1. hydroxylated (101) face of α-cristobalite SiO2 with 4.9 OH nm⁻² present as single silanols, band of the Si-O stretch of O bonded to Al and Si (mixed with the Al-O stretch of O bonded to Al and Si; one mode per cell) at the reacting site after the step O-SiMe3* + Al2Me6 → O-Al2Me5* + SiMe4 (earlier: SiMe3(NMe2) binds at O-H and loses NMe2 as HNMe2), cell area 1.6 nm²: r2SCAN+rVV10 (remark: the product may have lower forms) mean length of the bonds involved in the stretch 1.588 Å, Cartesian IFC between the bonded atoms in the bond direction 32.2 eV/Å², assigned motion's contribution to the vibrational band 74 %